Formula, Symmetry, Functional, Strongest infrared line [cm-1], Strongest infrared line's intensity [km/mol], Total infrared intensity [km/mol], Highest polar longitudinal frequency [cm-1]
CaMg(AsO4)F, C2/c, r2SCAN, 799, 538, 3806, 893
tetragonal CuOScTe, P4/nmm, r2SCAN, 360, 2124, 3956, 566
monoclinic CdCu2GeSSe3, Cm, r2SCAN, 337, 293, 1300, 349
orthorhombic AlMg2N4Ta, Pmn2_1, r2SCAN, 647, 2305, 8311, 875
rhombohedral AsInO3, R3m, r2SCAN, 610, 1602, 2922, 759
triclinic CuF6V, P-1, r2SCAN and HSE06, 637, 984, 3396, 786
hexagonal CuLuO2, P6_3/mmc, r2SCAN, 319, 1249, 2056, 723
α-sodium molybdate, -, r2SCAN, 835, 2058, 2843, 916